Computed values

formula, case, functional, remark, result
InGaZnO4 in the amorphous phase, "O atom (bonded to 1 In, 1 Ga and 2 Zn; to 1 In, 1 Ga and 1 Zn without the defect; 3.58 Å from the defect) at interstitial H (charge +1; as a hydroxyl; nearest metals Zn at 2.5 Å, Zn at 2.5 Å, In at 2.6 Å, In at 2.8 Å and In at 3.1 Å)", LAK on r2SCAN geometries, such values missed their lab check; a learned potential made the glass; includes a lasting rearrangement of the glass, ¹⁷O quadrupolar coupling constant C_Q -2.67 MHz
methylated a-SiO2 (SiOCH model) with 2.8 Si-CH3 and 1.4 OH per nm², "(tert-butyl)(dimethylamino)dimethylsilane adsorbed, 1.45 nm² cell", transition-state theory on rev-vdW-DF2//r2SCAN+rVV10, not checked against measurements; one patch of a glass that a learned potential made; the slab may have a lower form, Arrhenius activation energy for molecular desorption (250 °C) 0.72 eV; log10 of the rate coefficient for molecular desorption in s⁻¹ at 150 °C 10.6; log10 of the rate coefficient for molecular desorption in s⁻¹ at 250 °C 12.2